First-principles data

[r2SCAN meta-GGA] ErKMo2O8 [Pbcn, #60] (remark: 4f levels left out): energy above hull = 0.0 meV/atom, density = 4.76 g/cm³